Q: What does DFT-PBEsol give for cubic zinc-blende Zn0.67Mg0.33O with 8.33% of the cations substituted by Be (cell and ions relaxed to zero stress, single Zn28Mg16Be4O48 SQS cell) (remark: not checked against measurements)?
A: The a lattice parameter is 4.488 Å.

Q: What does r2SCAN+rVV10 give for a surface O atom (bonded to Al, and to Hf of the adsorbate; level with the adsorbate-free surface's top heavy atom) beside the adsorbed product of the step O-H* + HfCl4 → O-HfCl3* + HCl on (OH + H)/AlN(10-10) (one Al-OH bond per top Al, one N-H bond per top N) (θ = 1.08 nm⁻²) (remark: the surface is metastable, as it has a lower form; the product may have lower forms)?
A: The O–Al bond length is 1.73 Å and the O(surface)-Hf(adsorbate) bond distance is 1.89 Å.

Q: What does r2SCAN+rVV10 give for titanium-doped ZrO2, monoclinic P21/c polymorph, 12.5% cation-site doping (cell and ions relaxed to zero stress, single Zr28Ti4O64 SQS cell)?
A: The effective coordination number of Ti is 5.9, the mean bond length at Ti sites is 2.016 Å, the effective coordination number of Zr is 6.7, the mean bond length at Zr sites is 2.137 Å, the effective coordination number of O is 3.4 and the mean bond length at O sites is 2.121 Å.

Q: What does PBE0-D3(BJ)//ωB97X-D3(BJ) give for the gas-phase reaction of V(OH) with a free electron to produce V and the OH⁻ anion (remark: not checked against measurements; a ground state's spin is unsure)?
A: The reaction threshold energy from thermochemistry at 0 K is 3.14 eV.